DFT results

DFT-HSE06 gives tetragonal InZnIO6 (space group P42nm) a theoretical band gap of 2.5 eV. r2SCAN+rVV10 gives rhombohedral PbKBr3 (space group R-3) a theoretical band gap of 3.6 eV.